Calculated properties

α-cristobalite SiO2(101) with 4.9 single silanols per nm², reaction O-Cu(dmap)* + N2H4 → O-Cu(NHNH2)* + Hdmap (co-reactant's ligand exchange; following O-H* + Cu(dmap)2 → O-Cu(dmap)* + Hdmap; the grafted Cu is bonded to one O and one OH of the surface; dmap = 1-dimethylamino-2-propoxo), 1.63 nm² cell; r2SCAN+rVV10 (remark: the reference surface relaxed to a lower form); H-O distance at the transition state (a bond that the reaction forms): 1.39 Å; Cu-N distance at the transition state (a bond that the reaction forms): 1.99 Å; N-H distance at the transition state (a bond that the reaction breaks): 1.14 Å; Cu-O distance at the transition state (a bond that the reaction breaks): 2.83 Å; Cu-N distance at the transition state (a bond that the reaction breaks): 1.96 Å; lower bound on the transition state's imaginary frequency: 125 cm-1
anatase TiO₂(101) without adsorbates, reaction N2H4 → NHNH2* + H* (dissociative adsorption), 1.16 nm² cell; r2SCAN+rVV10; H-O distance at the transition state (a bond that the reaction forms): 1.18 Å; N-Ti distance at the transition state (a bond that the reaction forms): 2.11 Å; H-N distance at the transition state (a bond that the reaction breaks): 1.38 Å; lower bound on the transition state's imaginary frequency: 956 cm-1
Si(100)-(2×1):H (one H per dimer atom), reaction Si-H* + Ti(OMe)4 → Si-Ti(OMe)3* + MeOH (ligand exchange on a hydrogen-ended surface), 1.18 nm² cell; r2SCAN+rVV10; H-O distance at the transition state (a bond that the reaction forms): 1.10 Å; Ti-Si distance at the transition state (a bond that the reaction forms): 3.57 Å; Si-H distance at the transition state (a bond that the reaction breaks): 1.98 Å; Ti-O distance at the transition state (a bond that the reaction breaks): 2.00 Å